Calculated properties

Task: estimate the DFT-PBEsol result for Sc substituting for Mg (site 2 of 2) in clinopyroxene MgGeO3 (C2/c) (1 in 8).
Answer: substitution energy -0.55 eV

Task: estimate the DFT-HSE06 result for Se-site P (P(Se)) in TlAuSe (C2/m, No. 12) (1 in 12) (remark: doubtful: it includes the strain energy of another functional's geometry).
Answer: substitution energy 1.76 eV

Q: What does DFT-HSE06 give for Zn-site Hg (Hg(Zn)) in MgTiZn2 (P4/mmm, No. 123) (1 in 16)?
A: The substitution energy is 0.07 eV.

Task: estimate the DFT-PBEsol result for Sn-site Ga (Ga(Sn)) (site 3 of 3) in Sn3Ge2Si7 (P3m1, No. 156) (1 in 9) (remark: doubtful).
Answer: substitution energy -0.18 eV

Task: estimate the DFT-r2SCAN result for Sn substituting for Al (next to 1 As and 3 P) in In2Al3P2As3 (Cm) (1 in 15).
Answer: substitution energy 2.13 eV

Q: What does PET-OMat-S (machine-learned potential) give for Te-site Bi (Bi(Te)) (site 7 of 8) in Hg10SSeTe8 (P1, No. 1) (1 in 16)?
A: The substitution energy is 1.05 eV.

Q: What does DFT-PBEsol give for S-site Cl (Cl(S)) in WSTe (F-43m, No. 216) (1 in 16)?
A: The substitution energy is 0.52 eV.

Q: What does DFT-r2SCAN give for Ga-site Hg (Hg(Ga)) in Ir7Ga (Fm-3m, No. 225) (1 in 4)?
A: The substitution energy is 2.60 eV.

Q: What does PET-OMat-S (machine-learned potential) give for In-site Si (Si(In)) in Mg2Ni3In3 (P63/mcm, No. 193) (1 in 12)?
A: The substitution energy is -0.43 eV.

Q: What does DFT-r2SCAN give for As-site Ge (Ge(As)) (next to 4 Ga) in ordered In0.375Ga0.625As (Fmm2, No. 42) (1 in 16)?
A: The substitution energy is 1.34 eV.

Task: estimate the optB88-vdW result for Si substituting for Ga in GaAl2BAs4 (R3m) (1 in 4) (remark: doubtful: it includes the strain energy of another functional's geometry).
Answer: substitution energy 1.39 eV

Q: What does rev-vdW-DF2 give for Pt substituting for Nb in Nb3S4 (P63/m) (1 in 12) (remark: doubtful: it includes the strain energy of another functional's geometry)?
A: The substitution energy is 2.90 eV.

Q: What does DFT-HSE06 give for Ba-site Lu (Lu(Ba)) (8-fold site) in tribarium silicate (Ba3SiO5) (I4/mcm, No. 140) (1 in 12) (remark: doubtful: it includes the strain energy of another functional's geometry)?
A: The substitution energy is 1.21 eV.

Q: What does DFT-r2SCAN give for O-site F (F(O)) in K2Pb2O3 (I213, No. 199) (1 in 12)?
A: The substitution energy is -0.68 eV.

Task: estimate the vdW-DF-C09 result for C-site B (B(C)) (site 1 of 3) in SnSi5C3Ge3 (Pmm2, No. 25) (1 in 12) (remark: doubtful: it includes the strain energy of another functional's geometry).
Answer: substitution energy -1.07 eV

Q: What does DFT-HSE06 give for Au-site Cu (Cu(Au)) (next to 12 Au) in NiAu3 (P4/mmm, No. 123) (1 in 24)?
A: The substitution energy is -0.11 eV.

Task: estimate the PET-OMat-S (machine-learned potential) result for Ta-site Fe (Fe(Ta)) in TaMoS4 (R3m, No. 160) (1 in 4) (remark: doubtful: it includes the strain energy of another functional's geometry).
Answer: substitution energy 1.75 eV

Q: What does DFT-HSE06 give for Cu substituting for Pd (site 2 of 3) in Y2Pd4GaSn3 (C222) (1 in 12)?
A: The substitution energy is 0.98 eV.

Q: What does optB88-vdW give for In-site Sr (Sr(In)) in AISe (AgInSe2) (R-3m, No. 166) (1 in 7) (remark: doubtful: it includes the strain energy of another functional's geometry)?
A: The substitution energy is -3.20 eV.

Task: estimate the MS1 result for Ge-site Si (Si(Ge)) in LaCu3Ge2 (P63/mmc, No. 194) (1 in 12) (remark: doubtful: it includes the strain energy of another functional's geometry).
Answer: substitution energy 0.27 eV

Task: estimate the DFT-PBEsol result for O-site As (As(O)) (4-fold site) in pyrochlore-type indium pyrosilicate (1 in 28).
Answer: substitution energy 8.73 eV

Task: estimate the PET-OMat-S (machine-learned potential) result for Nb-site Sb (Sb(Nb)) (site 2 of 2) in Nb3MnSe6 (P6322, No. 182) (1 in 12).
Answer: substitution energy 3.73 eV

Task: estimate the HSE06+D3(BJ) result for Sn-site Bi (Bi(Sn)) (site 2 of 4) in TaSn4S6Se4 (P3m1, No. 156) (1 in 12).
Answer: substitution energy 1.64 eV

Task: estimate the DFT-r2SCAN result for Zn incorporated on the B sublattice in tetragonal Hg2CuBSe4 (I-4, No. 82) (1 in 5).
Answer: substitution energy -1.03 eV